Crystal & Symmetry & Theory & Result & observed \\
\hline
KVF$_{6}$ & #166 & r²SCAN & density 2.99 g/cm³; energy above competing phases -112 meV/atom; cohesive energy 4.44 eV/atom & - \\
Ti$_{2}$Si & #140 & r²SCAN & density 4.44 g/cm³; energy above competing phases -1 meV/atom; cohesive energy 5.39 eV/atom; states at Fermi level 0.43 per eV per atom & - \\
LiRhZnSn & #216 & r²SCAN+rVV10 & density 8.15 g/cm³; energy above competing phases 14 meV/atom; cohesive energy 3.61 eV/atom; states at Fermi level 0.34 per eV per atom & - \\
TlIr$_{3}$O$_{6}$ & #63 & r²SCAN & density 8.97 g/cm³; energy above competing phases 163 meV/atom; cohesive energy 4.77 eV/atom; states at Fermi level 0.70 per eV per atom & - \\
cubic spinel CuIn$_{5}$S$_{8}$ & - & r²SCAN+rVV10 & density 4.87 g/cm³; energy above competing phases -15 meV/atom; cohesive energy 3.75 eV/atom & Cu0.5In2.5S4 (alloy, spinel, Fd-3m): density 4.85 g/cm³ (X-ray density) \\
ZnSb2O4 & P42/mbc & r²SCAN & density 5.68 g/cm³; energy above competing phases -8 meV/atom; cohesive energy 4.04 eV/atom & - \\
Zr$_{25}$Te$_{48}$ & #10 & r²SCAN & density 5.99 g/cm³; energy above competing phases -2 meV/atom; cohesive energy 4.51 eV/atom; states at Fermi level 0.27 per eV per atom & - \\
Sc$_{2}$CuSi$_{2}$ & #127 & r²SCAN & density 4.21 g/cm³; energy above competing phases 74 meV/atom; cohesive energy 4.95 eV/atom; states at Fermi level 0.52 per eV per atom & - \\
CsK$_{3}$MgI$_{6}$ & #167 & r²SCAN & density 3.53 g/cm³; energy above competing phases 38 meV/atom; cohesive energy 2.70 eV/atom & - \\
Ca2YN2 & R-3m & r²SCAN+rVV10 & density 3.31 g/cm³; energy above competing phases 16 meV/atom; cohesive energy 5.03 eV/atom; states at Fermi level 0.14 per eV per atom & - \\
Zr$_{2}$TiGeO$_{8}$ & #82 & r²SCAN & density 5.62 g/cm³; energy above competing phases -1 meV/atom; cohesive energy 6.72 eV/atom & - \\
K₃SrCaY₃Mn₄O₁₆ & P2₁/m & r²SCAN & density 4.72 g/cm³; energy above competing phases 33 meV/atom; cohesive energy 5.44 eV/atom & - \\
RbLi₁₁TaSb₃S₁₆ & P2₁ & r²SCAN+rVV10 & density 2.76 g/cm³; energy above competing phases 26 meV/atom; cohesive energy 3.72 eV/atom & - \\
CsAcSiO$_{4}$ & #62 & r²SCAN & density 6.55 g/cm³; energy above competing phases 7 meV/atom; cohesive energy 6.00 eV/atom & - \\
W$_{3}$ReC$_{4}$ & #187 & r²SCAN & density 15.86 g/cm³; energy above competing phases 22 meV/atom; cohesive energy 7.86 eV/atom; states at Fermi level 0.18 per eV per atom & - \\
Ba$_{24}$CuHf$_{5}$O$_{36}$ & #2 & r²SCAN0 & density 6.77 g/cm³; energy above competing phases 79 meV/atom & - \\